{"compound": "monoclinic HfO2", "space_group": "P21/c", "system": "interstitial C, charge +1, C1 symmetry", "method": "RPBE at r2SCAN's lattice", "mean separation of the defect's carbon atom from 2 neighbouring oxygen atoms [Å]": 1.430}